First-principles data

monoclinic In5As2Sb3 (Cm, monoclinic), neutral vacant indium site (site 4 of 5), 30-atom cell / DFT-PBE / mean outward relaxation of the nearest neighbours around the defect -0.491 Å / greatest distance moved by any host atom 0.551 Å
tetragonal Cd3ZnS4 (P-42m, tetragonal), neutral vacant sulfur site, under -0.5% of biaxial strain in the (001) plane, 32-atom cell / DFT-PBEsol / mean outward relaxation of the nearest neighbours around the defect -0.260 Å / greatest distance moved by any host atom 0.569 Å
mäkinenite (nickel(II) selenide), neutral vacant selenium site, 30-atom cell / DFT-PBEsol / mean outward relaxation of the nearest neighbours around the defect 0.063 Å / greatest distance moved by any host atom 0.128 Å
rhombohedral SnSi7 (R3m, rhombohedral), neutral tin-on-silicon antisite defect (site 4 of 7), 32-atom cell / DFT-PBE / mean outward relaxation of the nearest neighbours around the defect 0.151 Å / greatest distance moved by any host atom 0.172 Å